First-principles data

When an M-phase (P21/c) ZrO2 (010) film with 6 layers of metal ions and vacuum on both sides (NH3 adsorbed on both faces, 1 per 27 Å² on each) is calculated with one-shot HSE06 on r2SCAN+rVV10 orbitals and geometries (remark: this method missed its lab check; sensitive to the arrangement of H; the k-mesh can miss a band edge), the bulk-referenced ionization potential (average of the two surfaces) is 7.39 eV.

When a substrate-free Hf0.5Zr0.5O2 film with a thickness of 12 cation layers, cut parallel to the (010) plane of the polar Pca21 crystal (polarization along the c axis, alternating Hf/Zr layers, bare surfaces) is calculated with one-shot HSE06 on r2SCAN+rVV10 orbitals and geometries (remark: this method missed its lab check; the k-mesh can miss a band edge), the bulk-referenced ionization potential (average of the two surfaces) is 8.38 eV.

When a substrate-free HfO2 film 2 cation layers thick, cut parallel to the (001) plane of the antipolar Pbca crystal (Miller indices referred to a 10.0 × 5.2 × 5.0 Å cell, clean surface) is calculated with r2SCAN+rVV10 (remark: not checked against measurements; the film left that phase as it relaxed, and what it became depends on the search; the k-mesh can miss a band edge), the ionisation energy I (mean of top and bottom faces) is 7.61 eV, the electron affinity averaged over both surfaces is 2.81 eV and the theoretical energy band gap (counting any surface states) is 4.8 eV.